{"compound": "PtS2", "space_group": "P21/c", "system": "gap: HSE06, wavelength: 1550, thickness: 500", "method": "PBE with spin-orbit coupling, by independent particles and with the shift to HSE06's gap, where absorption reaches 1 per μm", "remark": "by direct transitions alone, 0.18 eV above the indirect gap", "optical absorption edge (taken at α = 1 μm⁻¹, SOC included) [eV]": 2.57}